crystal  space group  case  functional  remark  electron affinity [eV]
rhombohedral Sb2 Se2 Te1  R3m, rhombohedral  2D sheet, 3-layer  r2SCAN+D3(BJ)  doubtful  5.32